- Os2OF8 in C2/m, monoclinic: r2SCAN+rVV10 field gradient Vzz (O) 6.99 ×10²¹ V/m², field gradient's asymmetry (O) 0.82, quadrupole coupling size (O) 4.33 MHz, highest NQR line (O) 1.18 MHz
- KCdAcBr6 in P-31c: r2SCAN+rVV10 field gradient Vzz (Ac) 8.13 ×10²¹ V/m², field gradient's asymmetry (Ac) 0.00, field gradient Vzz (Br) 11.9 ×10²¹ V/m², field gradient's asymmetry (Br) 0.89, quadrupole coupling size (Br) 88.9 MHz, highest NQR line (Br) 50.0 MHz
- Ti6RhP2 in P-62m, hexagonal: DFT-r2SCAN field gradient Vzz (Rh) 19.4 ×10²¹ V/m², field gradient's asymmetry (Rh) 0.00, field gradient Vzz (P) 0.69 ×10²¹ V/m², field gradient's asymmetry (P) 0.00
- Ba5Sb2O2 in P4/mmm, tetragonal: r2SCAN+rVV10 field gradient Vzz (O) -0.89 ×10²¹ V/m², field gradient's asymmetry (O) 0.00, quadrupole coupling size (O) 0.549 MHz, highest NQR line (O) 0.165 MHz
- YBiRuO6 in P-31c, trigonal: DFT-r2SCAN field gradient Vzz (Y) 6.99 ×10²¹ V/m², field gradient's asymmetry (Y) 0.00, field gradient Vzz (Bi) -0.60 ×10²¹ V/m², field gradient's asymmetry (Bi) 0.00, quadrupole coupling size (Bi) 6.16 MHz, highest NQR line (Bi) 1.03 MHz
- C5H8O7P2S2 in C2/c: r2SCAN+rVV10 field gradient Vzz (P) 4.05 ×10²¹ V/m², field gradient's asymmetry (P) 0.74, field gradient Vzz (S) 17.1 ×10²¹ V/m², field gradient's asymmetry (S) 0.87, quadrupole coupling size (S) 28.6 MHz, highest NQR line (S) 16.0 MHz
- Cs5Sb2Br2 in Cmce: r2SCAN+rVV10 field gradient Vzz (Sb) -36.6 ×10²¹ V/m², field gradient's asymmetry (Sb) 0.49, quadrupole coupling size (Sb) 480 MHz, highest NQR line (Sb) 138 MHz, field gradient Vzz (Br) 0.51 ×10²¹ V/m², field gradient's asymmetry (Br) 0.45
- zinc metavanadate (ZnV2O6) in P-31m, trigonal: DFT-r2SCAN field gradient Vzz (Zn) -0.145 ×10²¹ V/m², field gradient's asymmetry (Zn) 0.00, quadrupole coupling size (Zn) 0.429 MHz, highest NQR line (Zn) 0.129 MHz, field gradient Vzz (V) 0.39 ×10²¹ V/m², field gradient's asymmetry (V) 0.00
- SrFeZnGa2 in P4/mmm, tetragonal: DFT-r2SCAN field gradient Vzz (Zn) -10.6 ×10²¹ V/m², field gradient's asymmetry (Zn) 0.00, quadrupole coupling size (Zn) 31.1 MHz, highest NQR line (Zn) 9.34 MHz, field gradient Vzz (Ga) -15.9 ×10²¹ V/m², field gradient's asymmetry (Ga) 0.27
- Mg2FeRh5B2 in P4/mbm, tetragonal: DFT-r2SCAN field gradient Vzz (B) 0.31 ×10²¹ V/m², field gradient's asymmetry (B) 0.38, quadrupole coupling size (B) 0.307 MHz, highest NQR line (B) 0.157 MHz
- Cu7As in Fm-3m: DFT-r2SCAN field gradient Vzz (As) 0.00 ×10²¹ V/m²
- La6Ag5Al in Cmmm, orthorhombic: DFT-r2SCAN field gradient Vzz (Al) -0.63 ×10²¹ V/m², field gradient's asymmetry (Al) 0.91, quadrupole coupling size (Al) 2.22 MHz, highest NQR line (Al) 0.596 MHz
- MgCdSnO4 in Imma, orthorhombic: DFT-r2SCAN field gradient Vzz (Mg) 1.30 ×10²¹ V/m², field gradient's asymmetry (Mg) 0.75, quadrupole coupling size (Mg) 6.25 MHz, highest NQR line (Mg) 1.72 MHz, field gradient Vzz (Cd) -3.42 ×10²¹ V/m², field gradient's asymmetry (Cd) 0.95
- rhodium diantimonide (RhSb2) in Pnnm, orthorhombic: DFT-r2SCAN field gradient Vzz (Rh) 6.01 ×10²¹ V/m², field gradient's asymmetry (Rh) 0.64, field gradient Vzz (Sb) -19.0 ×10²¹ V/m², field gradient's asymmetry (Sb) 0.52, quadrupole coupling size (Sb) 250 MHz, highest NQR line (Sb) 71.5 MHz
- La2AuO4 in Cmce: DFT-r2SCAN field gradient Vzz (La) 7.25 ×10²¹ V/m², field gradient's asymmetry (La) 0.91, quadrupole coupling size (La) 36.1 MHz, highest NQR line (La) 7.05 MHz
- K2ScHBr6 in P-1, triclinic: r2SCAN+rVV10 field gradient Vzz (K) 1.20 ×10²¹ V/m², field gradient's asymmetry (K) 0.49, quadrupole coupling size (K) 1.75 MHz, highest NQR line (K) 0.906 MHz, field gradient Vzz (Sc) 2.77 ×10²¹ V/m², field gradient's asymmetry (Sc) 0.43